DFT results

beta-Si3N4 (10-10) (clean surface), C atom (bonded to 2 H, C and S) of intact adsorbed EtSH, coverage 0.76 per nm² by r²SCAN ΔSCF on r²SCAN+rVV10 geometries (remark: not checked against measurements) → initial-state part of the C 1s shift (relative to C bonded to 2 H, C and S in gaseous EtSH) 1.93 eV
F/a-HfO2 at 6.7 F atoms nm⁻², C atom (in CHO2; bonded to H and 2 O) of reacted HCOOH (split into CHO2 (on Hf) and H (on O)), coverage 0.84 per nm² by r²SCAN ΔSCF on r²SCAN+rVV10 geometries (remark: not checked against measurements; one small patch, and a learned potential made the glass; the surface is metastable, as it has a lower form; other products may be lower) → ΔBE_i(C 1s) vs. gas-phase HCOOH, C bonded to H and 2 O 0.48 eV
bare C54-TiSi2(001), C atom (bonded to H, N and 2 C; one of 2 alike) of intact adsorbed SiH3(NiPr2), coverage 0.64 per nm² by r²SCAN ΔSCF on r²SCAN+rVV10 geometries (remark: not checked against measurements; the thin slab distorts; the surface is metastable, as it has a lower form; a bond of the surface opens) → initial-state part of the C 1s shift (relative to C bonded to H, N and 2 C in gaseous SiH3(NiPr2), after adding the adsorbate-free surface's work function) 0.01 eV
(101) surface of α-cristobalite SiO2 with a single-silanol density of 4.9 nm⁻², C atom (in C9H17HfN2O3; bonded to H, 2 C and Hf) of the adsorbed product of the step O-Hf(C5H5)(NMe2)2* + O3 → O-Hf(NMe2)2(C5H5O3)* (earlier: HfCp(NMe2)3 binds at O-H and loses NMe2 as HNMe2), coverage 0.61 per nm² by r²SCAN ΔSCF on r²SCAN+rVV10 geometries (remark: not checked against measurements; the product may have lower forms) → initial-state part of the C 1s shift (relative to C bonded to H, 2 C and Hf in gaseous HfCp(NMe2)3) -0.34 eV
bare Ni(111), C atom (in C2H5S; bonded to 3 H and C) of reacted EtSH (split into C2H5S (on Ni) and H (on Ni)), coverage 1.20 per nm² by r²SCAN ΔSCF on r²SCAN+rVV10 geometries (remark: not checked against measurements; other products may be lower) → initial-state part of the C 1s shift (relative to C bonded to 3 H and C in gaseous EtSH, after adding the adsorbate-free surface's work function) 0.98 eV
clean Ge(100)-p(2×2) with buckled dimers, C atom (bonded to 2 C and O) of intact adsorbed hexafluoroacetylacetone (enol), coverage 0.78 per nm² by r²SCAN ΔSCF on r²SCAN+rVV10 geometries (remark: not checked against measurements) → initial-state part of the C 1s shift (relative to C bonded to O and 2 C in gaseous Hhfac, 1.23, 1.43 and 1.54 Å from its heavy neighbours) -1.32 eV
clean hexagonal La2O3(0001), C atom (in C3H9Si; bonded to 3 H and Si; one of 2 alike) of the adsorbed product of the step SiMe3(NMe2) → SiMe3* + NMe2*, coverage 0.83 per nm² by r²SCAN ΔSCF on r²SCAN+rVV10 geometries (remark: not checked against measurements; the product may have lower forms) → initial-state term of the carbon 1s core-level shift (CLS), taking carbon bonded to 3 H and Si in an isolated (CH₃)₃SiN(CH₃)₂ molecule as zero 0.28 eV
Si(100)-(2×1), with one H on each dimer atom, C atom (in C5H5Ni; bonded to H, 2 C and Ni; one of 5 alike) of the adsorbed product of the step Si-H* + NiCp2 → Si-Ni(C5H5)* + CpH, coverage 0.85 per nm² by r²SCAN ΔSCF on r²SCAN+rVV10 geometries (remark: not checked against measurements; the product may have lower forms) → initial-state component of the C 1s binding energy shift with respect to C coordinated by 4 H atoms in gaseous CH4 1.82 eV
β-gallia (C2/m, No. 12), Hf–C defect pair (HfGa–CO), charge -1, on the Ga site with 6 O at 1.94 to 2.08 Å and the O site with 4 Ga at 1.87 to 2.08 Å, atom: C with 3 Ga at 1.86 to 1.97 Å and 1 Hf at 2.10 Å, part of the defect by r²SCAN ΔSCF (remark: such values missed their lab check) → C 1s initial-state CLS vs. C_i (q = +4) -10.58 eV
structurally distorted (100)-oriented cubic TaN with a bare surface, C atom (bonded to 2 H, N and C; one of 4 alike) of intact adsorbed SiH2(NEt2)2, coverage 0.65 per nm² by r²SCAN ΔSCF on r²SCAN+rVV10 geometries (remark: not checked against measurements; the thin slab distorts; the surface is metastable, as it has a lower form; the slab is probably too thin, so it may be 0.4 eV off) → initial-state part of the C 1s shift (relative to C bonded to 2 H, N and C in gaseous SiH2(NEt2)2, after adding the adsorbate-free surface's work function) 0.83 eV
bare (110)-oriented molybdenum surface, C atom (in C2H6NSi; bonded to 3 H and N; one of 2 alike) of reacted SiH3(NMe2) (split into C2H6NSi (on Mo) and 3 × H (on Mo)), coverage 0.89 per nm² by r²SCAN ΔSCF on r²SCAN+rVV10 geometries (remark: not checked against measurements; other products may be lower) → initial-state part of the C 1s shift (relative to C bonded to 3 H and N in gaseous SiH3(NMe2), after adding the adsorbate-free surface's work function) 0.69 eV